Computed values

formula & system & method & remark & result \\
\hline
Ni(111) surface under thermal ALD of Ni with Ni(CH2CHCH2)2, O2 and CH3OH supplied in turn & doses: 10 Pa for 2 s then 100 Pa for 10 s then 100 Pa for 10 s, with 5 s purges & a mean-field microkinetic model on r2SCAN+rVV10//rev-vdW-DF2 (worse than guessing on published processes) & this model missed its lab check; the model has no sink for the precursor's carbon, so any that stays limits growth; saturation is unsure, as dense layers rebuild the surface; unlimited, CVD-like growth from an endless supply of gas, with solid C favoured & net Ni growth per cycle (400 °C) 2.6 atoms/nm² \\
NiSi thermal ALD with an AB sequence of Ni(Me-amd)2 and Si3H8 on Ni/Si-terminated NiSi(010) (axes b < a < c) & doses: 10 Pa for 2 s then 100 Pa for 10 s, with 5 s purges, Me-amd: N,N'-dimethylacetamidinate & a mean-field microkinetic model on r2SCAN+rVV10//rev-vdW-DF2 (worse than guessing on published processes) & this model missed its lab check; growth from the precursor alone may be false; the precursor already loosens a ligand as it lands; the model has no sink for the precursor's carbon, so any that stays limits growth; saturation is unsure, as dense layers rebuild the surface; unlimited, CVD-like growth from an endless supply of gas, off the film's composition, with solid C favoured & net Ni growth per cycle (300 °C) 31 atoms/nm²; net Si growth per cycle (300 °C) 63 atoms/nm² \\